- orthorhombic Mn2HfWO8 [Cmmm], substitutional N on the O site (next to 2 Mn and 1 W), 1 in 16: GGA-PBEsol (remark: not the ground state; doubtful: the moment doesn't fit the electron count, so bands are partly filled on this k-mesh) total spin moment m_s of the cell 14.72 μB, maximum site-projected spin moment 3.177 μB
- trigonal Li2UN2(11-20) surface [P-3m1], 6.9 Å film: PBEsol+D4 magnetic moment 0.40 μ_B/atom
- hexagonal YNi2Zn3 [P6/mmm], substitutional Sr on the Y site, 1 in 6: OFR2 DOS near E_F (about ±0.4 eV) 0.587 states/eV per atom
- triclinic Ag4Cd2Sn2Te7Se [P1], close pair: revPBE0 calculated largest E_g near the Fermi energy 1.285 eV, calculated electronic gap between occupied and empty levels 1.285 eV
- monoclinic Zr3Au2Zn4(001) surface [C2/m], 21.0 Å film: BEEF-vdW DOS near E_F (about ±0.2 eV) 0.730 states/eV per atom
- HfNbSn2S8, neutral S-site vacancy (site 5 of 8) in a sheet, 36-atom cell, from the pure elements: PET-OMat-S (machine-learned potential) formation enthalpy 1.80 eV
- tetragonal BaZnTiSe4 [P4/nbm]: GLLB-SC calculated minimum direct band gap 3.169 eV
- hexagonal Ni5Cu [P-6m2]: GGA-PBEsol formation energy per atom 0.03 eV/atom
- Ta2Rh3 [Fdd2], (010) surface, 6.6 Å film: LDA DOS near E_F (about ±0.2 eV) 0.970 states/eV per atom
- chalcopyrite MgSiP2, substitutional Ir on the Si site, 1 in 10: LDA (remark: doubtful: it includes the strain energy of another functional's geometry) ΔE_sub 1.77 eV
- CoMoP2 [P63/mmc], (11-20) surface, 8.2 Å film: PET-OMat-S (machine-learned potential) surface energy per unit area 1.92 J/m^2
- tetragonal MoNi2(001) surface [I4/mmm], 21.5 Å film: r2SCAN+rVV10 electron work function 4.25 eV
- monoclinic PdPtNi2Si4 [Pm]: SevenNet-0 (machine-learned potential) aggregate shear-wave velocity V_S 2.139 km/s, Debye temperature derived from elastic moduli 300.3 K
- monoclinic Hf6ZrNbN8 [Cm], neutral Zr antisite on the Hf site (site 2 of 6), 48-atom cell: r²SCAN DOS near E_F (about ±0.4 eV) 0.313 states/eV per atom
- Ni2Si, (100) film, about 8 Å thick, with Co for the outermost Ni: LDA (remark: doubtful) electron work function 5.00 eV
- rhombohedral La8AsTe4S3 [R-3m], substitutional Br on the S site, 1 in 6: r²SCAN ΔE_sub 1.73 eV
- orthorhombic ScOBr [Pmmn], atomically thin sheet, 1 layer: SevenNet-l3i5+D3(BJ) (machine-learned potential) cleavage energy 0.22 J/m^2
- ε-Ti2N(110) surface [P42/mnm], 10.4 Å film: r²SCAN avg. NN distance r_NN 2.042 angstrom, extent of the slab's atomic coordinates along the surface normal 9.537 angstrom, separation of the closest pair of atoms 1.987 angstrom
- rhombohedral In2Ga3PSb4(11-20) surface [R3m], 8.7 Å film: GGA-PBEsol surface energy per unit area 0.39 J/m^2
- orthorhombic ordered Ag7Sn0.5Ge0.5 [Amm2], neutral Ag-site vacancy (site 5 of 7), 32-atom cell: HSE DOS near E_F (about ±0.4 eV) 0.265 states/eV per atom
- cubic Fr2VBr6 [Fm-3m], substitutional In on the vanadium site, 1 in 4: r²SCAN (remark: doubtful: the cells may be in different spin or electronic states, so their differences needn't come from the stated change) ΔE_sub 0.51 eV
- BaCrS3 [P63/mmc], Al substituting for Cr, 1 in 6: r²SCAN DOS near E_F (about ±0.4 eV) 0.600 states/eV per atom, spin polarisation in the vicinity of the Fermi level 57.40 %, total spin moment m_s of the cell 9.315 μB, maximum site-projected spin moment 2.436 μB
- triclinic BiSb3Se8 [P1]: LDA (remark: doubtful: it includes the strain energy of another functional's geometry) formation energy per atom -0.18 eV/atom
- rhombohedral CdSnO3 [R3c]: GGA-PBEsol C33 195.2 GPa, C44 71.87 GPa, highest Gamma-point phonon wavenumber of the calculated cell 675.6 cm⁻¹, Poisson's ratio from the Hill-averaged bulk and shear moduli 0.308, speed of sound (longitudinal, polycrystalline) 5.903 km/s, aggregate shear-wave velocity V_S 3.109 km/s [experiment: CdSnO3 (perovskite structure, Pnma): longitudinal speed of sound 6.33 km/s (polycrystal), transverse speed of sound 3.38 km/s (polycrystal)]